Simulation summary

compound & symmetry & system & functional & remark & density of states within about 0.2 eV of the Fermi energy [states/eV per atom] \\
\hline
WReS4 & Cm, No. 8 & - & DFT (LDA) & - & 0.425 \\
Ta2PdSe6 & C2/m & sheet, 2 layers & rev-vdW-DF2 & - & 0.153 \\
ZrNiAl & P-62m, No. 189 & - & DFT-PBE & - & 0.544 \\
TiS & - & (11-20) film, about 8 Å thick, with O for the outermost S & BLYP & doubtful & 0.488 \\